DFT results

W$_3$S$_8$O in Cmmm / DFT-PBEsol (remark: doubtful: the cell and its end members may not have kept one structure) / enthalpy of mixing ΔH$_{mix}$ from the P6/mmm end members WO$_3$ and WS$_3$ 180.5 meV/atom